DFT results

interstitial carbon close to the interface of SiO<sub>2</sub> with the (11-20) face of 4H-SiC, 6.4 Å into the 4H-SiC from interface 1, bonded to 1 C + 2 Si at charge +2, bonded to 1 C + 3 Si at charge -2 | HISS (remark: one site in one model; shallow levels aren't counted) | stable charge with the Fermi level at the VBM of 4H-SiC: 2 e | stable charge with the Fermi level at the CBM of 4H-SiC: -2 e